First-principles data

Compound & System & Method & Remark & Result \\
\hline
α-quartz SiO$_2$(10-10) surface with 7.6 vicinal Si-OH groups per nm² & etch step (*O)3SiF + Cl2(g) → (*O)2SiClF + *OCl (Cl2 breaking the Si-O back bond), 1.31 nm² cell & r2SCAN+rVV10 & the reference surface relaxed to a lower form & highest occupied level of the slab relative to the vacuum level before reaction -8.17 eV; vacuum-referenced lowest unoccupied eigenvalue of the slab prior to the step -1.96 eV; transition-state shift in the cell's outward dipole moment, referenced to the surface before the step 0.09 e Å \\
amorphous Si$_2$N$_2$O surface with 1.7 NH$_2$/nm², 3.4 OH/nm² and 3.4 NH/nm² & etch step (*O)SiF3 + HCl(g) → *OH + SiClF3(g) (HCl breaking the last Si-O back bond; once the site has reacted with 2 HF; the site also has a dative bond to *NH2), at the Si that starts bonded to F at 1.64, F at 1.64, F at 1.67, N at 1.75 and O at 1.77 Å, whose 1.77 Å bond breaks, 1.18 nm² cell & r2SCAN+rVV10 & one patch of a glass that a learned potential made; one site of one small amorphous model; the reference surface relaxed to a lower form; the surface is metastable, as it has a lower form & highest occupied level of the slab relative to the vacuum level before reaction -6.08 eV; vacuum-referenced lowest unoccupied eigenvalue of the slab prior to the step -1.62 eV; transition-state shift in the cell's outward dipole moment, referenced to the surface before the step -0.29 e Å; q$_{Hirshfeld}$(reacting O, TS) -0.27 e \\